First-principles data

[PBE+D3(BJ)] trigonal TaWSe3Te (P3m1): density of states within about 0.2 eV of the Fermi level = 0.634 states/eV per atom
[DFT-PBEsol] orthorhombic MnVP2 (manganese vanadium phosphide) (Pmn2_1), uniaxial strain ε = -3% along [100]: density of states within about 0.2 eV of the Fermi level = 0.805 states/eV per atom, energy relative to the unstrained cell = 7.252 meV/atom, uniaxial stress, positive in tension = -6.266 GPa
[DFT-PBE] tetragonal Os6Al2C (osmium aluminum carbide) (P4/mmm), in the Fe6Al2C lattice: density of states within about 0.2 eV of the Fermi level = 0.704 states/eV per atom
[DFT-PBEsol] orthorhombic ordered LaAl0.5In0.5Ge0.5Si0.5 (Imm2), uniaxial strain ε = +0.75% along [100]: density of states within about 0.2 eV of the Fermi level = 0.267 states/eV per atom, energy relative to the unstrained cell = 0.226 meV/atom, uniaxial stress, positive in tension = 0.565 GPa
[r2SCAN+rVV10] cubic Co-Mo compound CoMo (Pm-3m) (remark: not the ground state): density of states within about 0.2 eV of the Fermi level = 0.761 states/eV per atom, spin polarisation near the Fermi level = 16.88 %, largest spin moment on one atom = 1.814 μB
[DFT-PBEsol] Fe2P-type Pd2Ge: density of states within about 0.2 eV of the Fermi level = 0.239 states/eV per atom
[DFT-PBEsol] Au (Fm-3m): density of states within about 0.2 eV of the Fermi level = 0.283 states/eV per atom, mean Fermi velocity = 13.41 10⁵ m/s, shear modulus (Hill average) = 24.54 GPa, Young's modulus (Hill average) = 70.35 GPa, elastic constant C44 = 36.45 GPa, transverse speed of sound in a polycrystal = 1.129 km/s [experiment: shear modulus 27 GPa (polycrystal, pure, annealed), Young's modulus 80 GPa (fcc, 293 K), C44 42.4 GPa (fcc, single crystal, 300 K), transverse speed of sound 1.2 km/s (293 K, hard-drawn)]
[revPBE] trigonal Al-Cu compound Al2Cu (P-3m1), +1.5% uniaxial deformation along [1-100], cell otherwise fixed: density of states within about 0.2 eV of the Fermi level = 0.250 states/eV per atom, mean Fermi velocity = 10.32 10⁵ m/s, energy relative to the unstrained cell = 1.458 meV/atom, uniaxial stress, positive in tension = 2.168 GPa
[DFT-r2SCAN] orthorhombic ordered Zr0.5Ti0.5Sn (Pmn2_1): density of states within about 0.2 eV of the Fermi level = 0.371 states/eV per atom
[revPBE] CoSe (P63/mmc): density of states within about 0.2 eV of the Fermi level = 0.993 states/eV per atom, mean Fermi velocity = 3.108 10⁵ m/s, spin polarisation near the Fermi level = 5.02 %
[optB88-vdW] Mo4Cr2CN (P-3m1) (remark: doubtful): density of states within about 0.2 eV of the Fermi level = 0.758 states/eV per atom
[DFT (LDA)] PbHgSeTe (R3m), at 1 GPa: density of states within about 0.2 eV of the Fermi level = 0.295 states/eV per atom, mean Fermi velocity = 6.575 10⁵ m/s
[DFT-r2SCAN] orthorhombic RhIrO4 (rhodium iridium oxide) (Cmmm), uniaxial strain ε = +0.8% along [001]: density of states within about 0.2 eV of the Fermi level = 0.498 states/eV per atom
[DFT-r2SCAN] Pt2Ni2GeSi3 (Pm), -0.8% biaxial strain in the (001) plane: density of states within about 0.2 eV of the Fermi level = 0.229 states/eV per atom
[DFT-PBE] Mo3Pt (Pm-3m): density of states within about 0.2 eV of the Fermi level = 0.829 states/eV per atom, shear modulus (Hill average) = 115.3 GPa, Young's modulus (Hill average) = 302.1 GPa, elastic constant C11 = 350.1 GPa, elastic constant C12 = 221.7 GPa, elastic constant C44 = 170.6 GPa
[optB88-vdW] tetragonal In2Ag2PF (P4mm), at p = 10 GPa: density of states within about 0.2 eV of the Fermi level = 0.268 states/eV per atom
[DFT-PBE] orthorhombic Ru-Pt compound Ru3Pt (Pmm2), uniaxial strain ε = +0.8% along [010]: density of states within about 0.2 eV of the Fermi level = 1.081 states/eV per atom, mean Fermi velocity = 3.900 10⁵ m/s
[rev-vdW-DF2] hexagonal PtSTe (P-6m2): density of states within about 0.2 eV of the Fermi level = 0.596 states/eV per atom
[revTPSS] rhombohedral ordered Hf0.5Zr0.5C (R-3m): density of states within about 0.2 eV of the Fermi level = 0.147 states/eV per atom
[DFT-PBEsol] IrPtCoAl3 (P4mm), +0.8% uniaxial strain along [100]: density of states within about 0.2 eV of the Fermi level = 0.403 states/eV per atom, energy relative to the unstrained cell = 0.452 meV/atom, uniaxial stress, positive in tension = 1.327 GPa
[RPBE] trigonal LiW3S6 (lithium tungsten sulfide) (P-3m1): density of states within about 0.2 eV of the Fermi level = 0.483 states/eV per atom
[DFT-PBEsol] Sr2CdAlBi4 (I-4m2), on the lattice of Sr2CdInBi4: density of states within about 0.2 eV of the Fermi level = 0.272 states/eV per atom
[DFT-PBEsol] orthorhombic Fe-Co-Pd-Ni compound Fe4CoPdNi2 (Amm2), biaxial ε_∥ = +4.5%, (001) plane: density of states within about 0.2 eV of the Fermi level = 1.000 states/eV per atom, spin polarisation near the Fermi level = -70.91 %, largest spin moment on one atom = 2.774 μB, energy relative to the unstrained cell = 43.00 meV/atom, mean in-plane stress, positive in tension = 11.89 GPa
[DFT-r2SCAN] CoNbSi2 (Pmmm): density of states within about 0.2 eV of the Fermi level = 0.686 states/eV per atom, mean Fermi velocity = 3.097 10⁵ m/s